{"formula": "NiAs-type CoS", "sg": "P6_3/mmc", "case": "(10-10) facet, 11.4-Å-thick slab", "xc": "PBEsol+DMFT", "theoretical band gap E_g [eV]": 0.00}
{"formula": "Hg1 S2 Te3 Zn4", "sg": "Cm", "case": "(010) facet, 6.2-Å-thick slab", "xc": "HSE06", "theoretical band gap E_g [eV]": 2.48}
{"formula": "ordered WSe0.5Te1.5", "sg": "Cm", "case": "nanosheet, 4 layers thick", "xc": "HSE06", "theoretical band gap E_g [eV]": 0.79}
{"formula": "ordered Ga0.2Al0.8N", "sg": "Immm", "case": "(001) facet, 7.2-Å-thick slab", "xc": "LDA", "theoretical band gap E_g [eV]": 0.66}